Relaxed structures from a DFT study of these cases, among others:
- the reaction 1/2 H2(g) → H(surface) on initially bare CoSi2(111), ending in a Si-Co-Si trilayer, after adsorbing 0.9 H per nm²
- the reaction H(g) → H(surface) on initially bare CoSi2(111), ending in a Si-Co-Si trilayer, after adsorbing 0.9 H per nm²
- the removal of one surface atom as Co(g) on initially bare CoSi2(111), ending in a Si-Co-Si trilayer, after adsorbing 0.9 H per nm²
- the removal of one surface atom as Co(g) on bare CoSi2(111), ending in a Si-Co-Si trilayer
- the reaction 1/2 H2(g) → H(surface) on initially bare CoSi2(111), ending in a Si-Co-Si trilayer, after adsorbing 3.6 H per nm²
- the reaction H(g) → H(surface) on initially bare CoSi2(111), ending in a Si-Co-Si trilayer, after adsorbing 3.6 H per nm²
- the removal of one surface atom as Co(g) on initially bare CoSi2(111), ending in a Si-Co-Si trilayer, after adsorbing 3.6 H per nm²
- the removal of one surface atom as SiH4(g) on initially bare CoSi2(111), ending in a Si-Co-Si trilayer, after adsorbing 3.6 H per nm²

They can include metastable forms and reference structures, such as a clean host or a free molecule. Learned potentials proposed many of the starting structures, and made any amorphous part.

The surface at one coverage (Co27HSi54), relaxed in r2SCAN+rVV10 with the first 27 atoms held:
82
Lattice="11.2586 0 0 -5.6293 9.7502 0 0 0 27" pbc="T T F"
Si 0 0 2
Si 3.753 0 2
Si 7.506 0 2
Si -1.876 3.25 2
Si 1.876 3.25 2
Si 5.629 3.25 2
Si -3.753 6.5 2
Si 0 6.5 2
Si 3.753 6.5 2
Co 0 2.167 2.766
Co 3.753 2.167 2.766
Co 7.506 2.167 2.766
Co -1.876 5.417 2.766
Co 1.876 5.417 2.766
Co 5.629 5.417 2.766
Co -3.753 8.667 2.766
Co 0 8.667 2.766
Co 3.753 8.667 2.766
Si 1.876 1.083 3.532
Si 5.629 1.083 3.532
Si 9.382 1.083 3.532
Si 0 4.333 3.532
Si 3.753 4.333 3.532
Si 7.506 4.333 3.532
Si -1.876 7.583 3.532
Si 1.876 7.583 3.532
Si 5.629 7.583 3.532
Si 0.007 2.164 5.039
Si 3.755 2.165 5.038
Si 7.509 2.176 5.046
Si -1.873 5.414 5.032
Si 1.882 5.411 5.039
Si 5.638 5.415 5.037
Si -3.747 8.66 5.037
Si -0.006 8.659 5.046
Si 3.765 8.66 5.046
Co 1.883 1.077 5.838
Co 5.628 1.084 5.843
Co 9.388 1.083 5.84
Co 0.003 4.332 5.836
Co 3.762 4.331 5.838
Co 1.88 7.579 5.84
Co 7.512 4.345 5.856
Co -1.883 7.572 5.856
Co 5.643 7.575 5.853
Si 1.883 3.246 6.622
Si -1.872 3.25 6.641
Si 5.635 3.251 6.641
Si 0.002 6.496 6.641
Si 3.76 6.497 6.635
Si -5.623 9.746 6.635
Si -1.874 9.745 6.641
Si 1.879 9.749 6.623
Si -3.752 6.5 6.684
Si 1.884 1.082 8.131
Si 5.632 1.081 8.14
Si 9.39 1.087 8.136
Si 0.03 4.316 8.118
Si 3.758 4.327 8.131
Si 7.521 4.336 8.144
Si -1.871 7.569 8.144
Si 1.877 7.574 8.136
Si 5.654 7.569 8.151
Co 1.89 3.242 8.917
Co -1.866 3.259 8.94
Co 5.644 3.252 8.94
Co -0.002 6.486 8.94
Co 3.757 6.501 8.931
Co -1.871 9.736 8.94
Co 1.883 9.746 8.913
Co 5.63 9.746 8.931
Co -3.749 6.497 9.053
Si 0.008 2.166 9.594
Si 3.758 2.163 9.597
Si 7.517 2.158 9.583
Si -1.836 5.393 9.607
Si 1.88 5.41 9.594
Si 5.591 5.401 9.586
Si -3.759 8.707 9.586
Si 0.013 8.662 9.583
Si 3.746 8.671 9.583
H -3.12 6.134 10.472

The surface at one coverage (Co27H4Si54), relaxed in r2SCAN+rVV10 with the first 27 atoms held:
85
Lattice="11.2586 0 0 -5.6293 9.7502 0 0 0 27" pbc="T T F"
Si 0 0 2
Si 3.753 0 2
Si 7.506 0 2
Si -1.876 3.25 2
Si 1.876 3.25 2
Si 5.629 3.25 2
Si -3.753 6.5 2
Si 0 6.5 2
Si 3.753 6.5 2
Co 0 2.167 2.766
Co 3.753 2.167 2.766
Co 7.506 2.167 2.766
Co -1.876 5.417 2.766
Co 1.876 5.417 2.766
Co 5.629 5.417 2.766
Co -3.753 8.667 2.766
Co 0 8.667 2.766
Co 3.753 8.667 2.766
Si 1.876 1.083 3.532
Si 5.629 1.083 3.532
Si 9.382 1.083 3.532
Si 0 4.333 3.532
Si 3.753 4.333 3.532
Si 7.506 4.333 3.532
Si -1.876 7.583 3.532
Si 1.876 7.583 3.532
Si 5.629 7.583 3.532
Si 0.001 2.165 5.021
Si 3.748 2.174 5.033
Si 7.507 2.174 5.035
Si -1.873 5.405 5.039
Si 1.881 5.407 5.032
Si 5.622 5.411 5.026
Si -3.759 8.673 5.039
Si 0 8.665 5.046
Si 3.761 8.66 5.035
Co 1.872 1.096 5.85
Co 5.627 1.094 5.844
Co 9.388 1.083 5.829
Co -1.883 7.576 5.849
Co 1.887 7.572 5.845
Co 0.011 4.319 5.85
Co 3.753 4.33 5.872
Co 7.499 4.338 5.857
Co 5.633 7.571 5.856
Si 0 0 6.636
Si 3.75 0 6.632
Si -1.873 3.245 6.636
Si 0.002 6.493 6.633
Si 1.878 9.748 6.619
Si 1.878 3.248 6.669
Si 5.631 3.249 6.666
Si -3.75 6.498 6.669
Si 3.757 6.497 6.666
Si 1.866 1.09 8.13
Si 5.64 1.105 8.134
Si 9.368 1.07 8.102
Si 0.005 4.314 8.131
Si 3.729 4.315 8.142
Si 7.528 4.319 8.125
Si -1.893 7.569 8.145
Si 1.905 7.575 8.135
Si 5.632 7.603 8.124
Co 11.257 0 8.947
Co 9.384 3.244 8.947
Co 0.003 6.499 8.932
Co -1.873 9.749 8.929
Co 1.864 9.74 8.917
Co 5.633 3.271 9.044
Co 3.776 6.489 9.044
Co 7.492 6.489 9.048
Co 1.891 3.255 9.069
Si 5.634 5.417 9.543
Si -0.049 2.136 9.615
Si 3.767 2.111 9.565
Si 7.54 2.121 9.579
Si -1.83 5.403 9.569
Si 1.838 5.454 9.566
Si -3.739 8.712 9.568
Si -0.002 8.665 9.587
Si 3.733 8.717 9.58
H 1.234 2.879 10.469
H 5.633 3.981 10.466
H 4.39 6.135 10.467
H 6.87 6.132 10.471

The surface at one coverage (Co27H9Si54), relaxed in r2SCAN+rVV10 with the first 27 atoms held:
90
Lattice="11.2586 0 0 -5.6293 9.7502 0 0 0 27" pbc="T T F"
Si 0 0 2
Si 3.753 0 2
Si 7.506 0 2
Si -1.876 3.25 2
Si 1.876 3.25 2
Si 5.629 3.25 2
Si -3.753 6.5 2
Si 0 6.5 2
Si 3.753 6.5 2
Co 0 2.167 2.766
Co 3.753 2.167 2.766
Co 7.506 2.167 2.766
Co -1.876 5.417 2.766
Co 1.876 5.417 2.766
Co 5.629 5.417 2.766
Co -3.753 8.667 2.766
Co 0 8.667 2.766
Co 3.753 8.667 2.766
Si 1.876 1.083 3.532
Si 5.629 1.083 3.532
Si 9.382 1.083 3.532
Si 0 4.333 3.532
Si 3.753 4.333 3.532
Si 7.506 4.333 3.532
Si -1.876 7.583 3.532
Si 1.876 7.583 3.532
Si 5.629 7.583 3.532
Si 0.005 2.168 5.022
Si 3.749 2.168 5.022
Si 7.503 2.166 5.023
Si -1.874 5.418 5.022
Si 1.876 5.415 5.022
Si 5.623 5.417 5.022
Si -3.75 8.665 5.021
Si -0.002 8.662 5.022
Si 3.751 8.66 5.022
Co 1.88 1.082 5.869
Co 5.623 1.078 5.861
Co 9.389 1.079 5.852
Co 0.003 4.334 5.87
Co 3.751 4.333 5.877
Co 7.505 4.339 5.857
Co -1.872 7.582 5.874
Co 1.876 7.579 5.872
Co 5.632 7.581 5.865
Si 5.629 3.248 6.617
Si -1.877 3.251 6.61
Si 1.876 3.251 6.628
Si -3.75 6.504 6.621
Si 0.003 6.497 6.629
Si 3.752 6.499 6.627
Si -5.624 9.747 6.617
Si -1.879 9.747 6.624
Si 1.875 9.749 6.613
Si 1.874 1.095 8.111
Si 5.601 1.065 8.106
Si 9.39 1.08 8.083
Si -0.015 4.325 8.122
Si 3.753 4.331 8.142
Si 7.489 4.353 8.094
Si -1.861 7.574 8.118
Si 1.867 7.591 8.13
Si 5.621 7.58 8.106
Co 7.509 0.013 9.016
Co 5.64 3.239 9.019
Co 9.369 3.248 9.014
Co 3.76 6.501 9.046
Co 11.255 0.002 9.055
Co 1.875 3.252 9.059
Co -3.75 6.502 9.065
Co 0.014 6.498 9.076
Co -1.884 9.745 9.076
Si -0.015 2.172 9.495
Si 3.762 2.181 9.515
Si 7.509 2.166 9.472
Si -1.876 5.404 9.502
Si 1.9 5.417 9.526
Si 5.624 5.399 9.506
Si -3.762 8.666 9.498
Si 0.019 8.67 9.517
Si 3.743 8.675 9.493
H 7.522 0.737 10.419
H 6.274 2.875 10.421
H 8.747 2.889 10.418
H 3.718 7.247 10.448
H -5.013 9.385 10.448
H 1.214 2.891 10.457
H -0.639 6.094 10.467
H -3.738 7.242 10.454
H -2.545 9.373 10.463

The surface at one coverage (Co27H14Si54), relaxed in r2SCAN+rVV10 with the first 27 atoms held:
95
Lattice="11.2586 0 0 -5.6293 9.7502 0 0 0 27" pbc="T T F"
Si 0 0 2
Si 3.753 0 2
Si 7.506 0 2
Si -1.876 3.25 2
Si 1.876 3.25 2
Si 5.629 3.25 2
Si -3.753 6.5 2
Si 0 6.5 2
Si 3.753 6.5 2
Co 0 2.167 2.766
Co 3.753 2.167 2.766
Co 7.506 2.167 2.766
Co -1.876 5.417 2.766
Co 1.876 5.417 2.766
Co 5.629 5.417 2.766
Co -3.753 8.667 2.766
Co 0 8.667 2.766
Co 3.753 8.667 2.766
Si 1.876 1.083 3.532
Si 5.629 1.083 3.532
Si 9.382 1.083 3.532
Si 0 4.333 3.532
Si 3.753 4.333 3.532
Si 7.506 4.333 3.532
Si -1.876 7.583 3.532
Si 1.876 7.583 3.532
Si 5.629 7.583 3.532
Si 3.76 2.162 5.042
Si 7.502 2.161 5.03
Si -1.873 5.422 5.043
Si 1.877 5.422 5.03
Si 5.63 5.415 5.045
Si -3.745 8.664 5.029
Si 0.001 8.666 5.03
Si 3.748 8.664 5.042
Si 0.001 2.165 5.055
Co 5.625 1.074 5.844
Co 3.761 4.325 5.84
Co 7.511 4.339 5.838
Co -1.863 7.579 5.845
Co 1.876 7.593 5.844
Co 5.624 7.58 5.838
Co 1.89 1.081 5.85
Co 9.38 1.073 5.851
Co -0.002 4.34 5.85
Si 0.004 0 6.6
Si 7.506 0 6.633
Si -1.872 3.248 6.6
Si 1.877 3.246 6.6
Si 5.636 3.249 6.596
Si -3.753 6.5 6.596
Si 0.006 6.499 6.632
Si 3.755 6.496 6.596
Si -1.873 9.746 6.633
Si 9.441 1.032 8.141
Si 5.583 1.073 8.111
Si 1.896 1.154 8.14
Si -0.067 4.307 8.14
Si 3.823 4.292 8.128
Si 7.51 4.409 8.127
Si -1.841 7.542 8.112
Si 5.565 7.543 8.127
Si 1.897 7.629 8.111
Co 5.679 3.228 8.905
Co 9.338 3.215 8.9
Co 1.874 3.305 8.901
Co -3.756 6.55 8.904
Co 3.714 6.468 8.903
Co -5.575 9.725 8.9
Co 7.489 0.013 8.982
Co 0.025 6.506 8.981
Co -1.878 9.726 8.983
Si 7.504 2.165 9.478
Si 1.88 5.419 9.477
Si -3.748 8.662 9.477
Si 0.002 8.664 9.472
Si 0.002 2.165 9.625
Si 3.757 2.186 9.649
Si -1.892 5.406 9.648
Si 5.631 5.415 9.632
Si 3.772 8.655 9.648
H 7.507 0.742 10.402
H 6.253 2.902 10.358
H 8.765 2.895 10.355
H 1.882 3.962 10.355
H 0.646 6.127 10.402
H 3.144 6.135 10.357
H -3.761 7.211 10.357
H -5.013 9.389 10.355
H -2.518 9.377 10.402
H 0.004 2.166 11.119
H 3.746 2.228 11.143
H -1.923 5.372 11.141
H 5.633 5.416 11.127
H 3.817 8.641 11.142

The surface at one coverage (Co27H18Si54), relaxed in r2SCAN+rVV10 with the first 27 atoms held:
99
Lattice="11.2586 0 0 -5.6293 9.7502 0 0 0 27" pbc="T T F"
Si 0 0 2
Si 3.753 0 2
Si 7.506 0 2
Si -1.876 3.25 2
Si 1.876 3.25 2
Si 5.629 3.25 2
Si -3.753 6.5 2
Si 0 6.5 2
Si 3.753 6.5 2
Co 0 2.167 2.766
Co 3.753 2.167 2.766
Co 7.506 2.167 2.766
Co -1.876 5.417 2.766
Co 1.876 5.417 2.766
Co 5.629 5.417 2.766
Co -3.753 8.667 2.766
Co 0 8.667 2.766
Co 3.753 8.667 2.766
Si 1.876 1.083 3.532
Si 5.629 1.083 3.532
Si 9.382 1.083 3.532
Si 0 4.333 3.532
Si 3.753 4.333 3.532
Si 7.506 4.333 3.532
Si -1.876 7.583 3.532
Si 1.876 7.583 3.532
Si 5.629 7.583 3.532
Si 7.505 2.171 5.028
Si -1.885 5.425 5.034
Si 1.881 5.442 5.034
Si 5.632 5.428 5.017
Si 0.016 8.659 5.032
Si 3.743 8.657 5.024
Si -0.019 2.175 5.053
Si 3.772 2.183 5.053
Si -3.752 8.649 5.051
Co 1.879 1.089 5.832
Co 5.651 1.08 5.846
Co 9.353 1.068 5.837
Co 7.504 4.335 5.818
Co 0 4.368 5.836
Co 3.756 4.37 5.843
Co 5.616 7.58 5.848
Co -1.862 7.568 5.853
Co 1.88 7.581 5.92
Si 1.881 3.26 6.541
Si -0.001 0.009 6.576
Si 3.755 0 6.558
Si -1.874 3.253 6.568
Si 5.63 3.255 6.584
Si -3.75 6.496 6.598
Si 7.498 0.005 6.667
Si -0.006 6.501 6.68
Si 3.757 6.508 6.662
Si 9.353 1.131 8.098
Si 5.661 1.159 8.118
Si 0.036 4.347 8.125
Si 7.576 4.31 8.084
Si 3.744 4.368 8.11
Si -1.921 7.511 8.135
Si 5.64 7.587 8.099
Si 1.875 1.056 8.17
Si 1.882 7.535 8.186
Co 1.893 3.255 8.837
Co -1.847 9.727 8.824
Co 11.219 0.003 8.86
Co -1.823 3.264 8.873
Co 5.64 3.308 8.868
Co 7.467 6.476 8.902
Co 7.5 0.012 9.109
Co -0.007 6.475 9.117
Co 3.762 6.523 9.174
Si -0.058 8.687 9.442
Si 5.673 5.389 9.472
Si 3.799 8.721 9.477
Si 0.027 2.18 9.634
Si 3.758 2.157 9.597
Si -3.751 8.691 9.589
Si 7.524 2.257 9.657
Si -1.948 5.372 9.698
Si 1.893 5.313 9.763
H 2.219 3.087 10.279
H -1.57 3.187 10.335
H 5.682 3.926 10.333
H 0.103 5.589 10.301
H -1.345 9.409 10.289
H 5.074 9.427 10.334
H 4.413 5.846 10.434
H 6.895 6.141 10.361
H -0.098 7.371 10.427
H 0.972 9.577 10.39
H 2.754 9.619 10.4
H 3.539 7.399 10.458
H 0.17 2.066 11.117
H 3.916 2.052 11.08
H 7.492 2.318 11.148
H -3.747 8.72 11.082
H -2.077 5.404 11.187
H 1.994 5.231 11.255

The surface at one coverage (Co27H18Si54), relaxed in r2SCAN+rVV10 with the first 27 atoms held:
99
Lattice="11.2586 0 0 -5.6293 9.7502 0 0 0 27" pbc="T T F"
Si 0 0 2
Si 3.753 0 2
Si 7.506 0 2
Si -1.876 3.25 2
Si 1.876 3.25 2
Si 5.629 3.25 2
Si -3.753 6.5 2
Si 0 6.5 2
Si 3.753 6.5 2
Co 0 2.167 2.766
Co 3.753 2.167 2.766
Co 7.506 2.167 2.766
Co -1.876 5.417 2.766
Co 1.876 5.417 2.766
Co 5.629 5.417 2.766
Co -3.753 8.667 2.766
Co 0 8.667 2.766
Co 3.753 8.667 2.766
Si 1.876 1.083 3.532
Si 5.629 1.083 3.532
Si 9.382 1.083 3.532
Si 0 4.333 3.532
Si 3.753 4.333 3.532
Si 7.506 4.333 3.532
Si -1.876 7.583 3.532
Si 1.876 7.583 3.532
Si 5.629 7.583 3.532
Si 0.012 2.183 5.045
Si 3.754 2.167 5.033
Si 7.496 2.183 5.046
Si -1.876 5.423 5.024
Si 1.882 5.4 5.029
Si 5.625 5.401 5.029
Si 3.753 8.642 5.041
Si -3.731 8.666 5.038
Si -0.02 8.665 5.039
Co 1.874 1.079 5.846
Co 5.636 1.078 5.849
Co 9.383 1.078 5.832
Co 1.847 7.556 5.837
Co 5.66 7.557 5.837
Co 0.016 4.348 5.851
Co 3.754 4.34 5.853
Co 7.491 4.348 5.85
Co -1.875 7.58 5.899
Si -5.61 9.747 6.526
Si 1.863 9.746 6.529
Si 3.753 0.008 6.604
Si 1.885 3.245 6.597
Si 5.625 3.247 6.596
Si -1.876 3.27 6.553
Si 3.755 6.49 6.552
Si -3.725 6.487 6.655
Si -0.026 6.488 6.657
Si 1.776 1.046 8.118
Si 5.733 1.043 8.121
Si 9.382 1.226 8.113
Si 0.07 4.341 8.13
Si 7.436 4.339 8.128
Si 3.752 4.45 8.127
Si 1.774 7.517 8.082
Si 5.731 7.517 8.08
Si -1.875 7.644 8.2
Co -1.877 3.326 8.84
Co 3.754 0.063 8.894
Co 1.912 3.236 8.899
Co 5.593 3.235 8.897
Co 3.753 6.78 8.882
Co 2.102 9.605 8.854
Co 5.408 9.607 8.85
Co -3.76 6.513 9.112
Co 0.007 6.514 9.116
Si -1.876 5.386 9.445
Si 3.752 2.183 9.489
Si -0.024 2.144 9.556
Si 7.531 2.143 9.557
Si 1.96 5.417 9.632
Si 5.545 5.417 9.63
Si -3.789 8.771 9.642
Si 0.038 8.771 9.645
Si 3.755 8.698 10.155
H 3.752 0.772 10.349
H -1.878 3.898 10.307
H 0.6 7.155 10.319
H 6.901 7.151 10.314
H 2.503 2.873 10.358
H 5.001 2.872 10.356
H -3.086 5.947 10.422
H -0.667 5.944 10.425
H 3.752 6.967 10.398
H 2.208 9.527 10.366
H 5.296 9.53 10.363
H -0.009 2.053 11.045
H 7.516 2.054 11.045
H 5.372 5.35 11.11
H 2.138 5.351 11.112
H -3.789 9.059 11.108
H 0.038 9.063 11.111
H 3.756 8.741 11.65

A gas (CoH, net moment 2 μB), relaxed in r2SCAN+rVV10:
2
CoH
Co 0.03 0.017 -0.747
H -0.03 -0.017 0.747

The surface at one coverage (Co27H27Si54), relaxed in r2SCAN+rVV10 with the first 27 atoms held:
108
Lattice="11.2586 0 0 -5.6293 9.7502 0 0 0 27" pbc="T T F"
Si 0 0 2
Si 3.753 0 2
Si 7.506 0 2
Si -1.876 3.25 2
Si 1.876 3.25 2
Si 5.629 3.25 2
Si -3.753 6.5 2
Si 0 6.5 2
Si 3.753 6.5 2
Co 0 2.167 2.766
Co 3.753 2.167 2.766
Co 7.506 2.167 2.766
Co -1.876 5.417 2.766
Co 1.876 5.417 2.766
Co 5.629 5.417 2.766
Co -3.753 8.667 2.766
Co 0 8.667 2.766
Co 3.753 8.667 2.766
Si 1.876 1.083 3.532
Si 5.629 1.083 3.532
Si 9.382 1.083 3.532
Si 0 4.333 3.532
Si 3.753 4.333 3.532
Si 7.506 4.333 3.532
Si -1.876 7.583 3.532
Si 1.876 7.583 3.532
Si 5.629 7.583 3.532
Si 0.001 2.151 5.044
Si 3.773 2.171 5.041
Si 7.515 2.178 5.03
Si -1.867 5.414 5.033
Si 1.904 5.424 5.043
Si 5.622 5.424 5.032
Si 3.767 8.64 5.027
Si -3.759 8.666 5.031
Si 0.015 8.667 5.032
Co 9.378 1.048 5.84
Co 1.876 1.092 5.847
Co 0.024 4.33 5.839
Co -1.891 7.571 5.824
Co 5.665 1.104 5.86
Co 3.759 4.329 5.862
Co 7.5 4.356 5.858
Co 1.902 7.585 5.856
Co 5.632 7.578 5.867
Si 3.755 0.019 6.549
Si -1.865 3.245 6.496
Si 1.875 3.256 6.65
Si 0.007 6.491 6.578
Si -5.621 9.749 6.644
Si 5.626 3.262 6.666
Si -3.758 6.52 6.678
Si 3.759 6.492 6.668
Si 1.883 9.736 6.659
Si -1.914 7.614 8.044
Si 9.381 1.002 8.095
Si 1.907 1.08 8.107
Si 5.692 1.15 8.128
Si -0.041 4.316 8.141
Si 3.759 4.333 8.122
Si 7.464 4.4 8.115
Si 1.917 7.573 8.12
Si 5.647 7.582 8.123
Co 9.281 3.139 8.763
Co 0.029 6.504 8.846
Co -1.781 9.749 8.816
Co 1.897 3.24 9.02
Co 5.632 9.734 9.017
Co 5.651 3.307 9.058
H -2.415 4.564 9.084
Co 3.777 6.479 9.05
Co -3.728 6.577 9.117
Co 1.901 9.717 9.074
H -2.163 6.437 9.221
Si -0.021 8.616 9.419
H -0.668 5.301 9.452
Si 3.735 2.068 9.677
Si 7.498 2.161 9.74
Si -0.132 2.29 9.685
Si 1.803 5.446 9.731
Si 5.674 5.473 9.734
Si -3.645 8.849 9.674
Si 3.76 8.688 9.783
H 8.994 3.013 10.231
H 5.624 8.898 10.232
H 8.148 0.582 10.27
H 0.028 0.755 10.32
H 1.506 2.506 10.254
H 6.239 3.816 10.313
H 2.299 3.885 10.308
H 3.366 5.79 10.319
H 4.163 7.126 10.337
H -0.134 7.224 10.287
H -1.254 9.394 10.271
H 5.036 2.894 10.37
H -3.89 7.262 10.442
H 1.146 9.21 10.387
H -3.519 9.109 11.147
H 3.565 1.845 11.152
H 7.358 2.165 11.237
H -0.316 2.527 11.163
H 1.493 5.589 11.195
H 5.584 5.557 11.233
Si -3.151 5.806 11.293
H 3.712 8.81 11.283
H 7.734 4.387 11.525
H -1.677 5.91 11.463
H -3.748 6.579 12.42
